BaSiBi (P1)
functional: r²SCAN
E_form: -0.57 eV atom⁻¹

Nb₂Ni₃P₄ (niobium nickel phosphide) (P2₁/m)
functional: r2SCAN+rVV10
calculated E_gap: 0.00 eV